First-principles data

Q: What does DFT-PBE give for SnSi<sub>2</sub>CGe<sub>2</sub> (Cm, #8) ((001) biaxial strain, ε = +1.2%)?
A: The E(ε) − E(0) is 2.530 meV atom⁻¹ and the average in-plane normal stress (+ tensile, − compressive) is 1.776 GPa.

Task: estimate the revPBE result for InP (P63/mmc).
Answer: density of electronic states g(E) within roughly 0.2 eV on either side of the Fermi level 0.364 states/eV per atom and average electron speed at the Fermi level 6.365 10⁵ m/s